formula, system, method, remark, "Bader net atomic charge on the reacting Mn atom, transition state [e]"
"α-Al2O3(0001), hydroxylated, 15.3 bridging OH groups/nm²", "reaction O-H* + MnCp2 → O-Mn(C5H5)* + CpH (first ligand exchange), 1.37 nm² cell", r²SCAN+rVV10, the saddle covers only a later part of the step, 1.41